Calculated properties

gallium arsenide, W<sub>i</sub> defect, charge +3, spin 3/2, about Td symmetry, nucleus: As with 4 Ga at 2.51 to 2.53 Å and 1 W at 2.81 Å, 2.81 Å from the atom with the most spin, mean of 6 alike | r2SCAN on HSE06 geometries (remark: the isotropic part lacks core polarization; in a test radical the isotropic part was over 25% off the all-electron value) | isotropic hyperfine coupling to arsenic-75 8.81 MHz | ⁷⁵As dipolar hyperfine coupling A<sub>dip</sub> (A∥ = A<sub>iso</sub> + 2A_dip) 12.0 MHz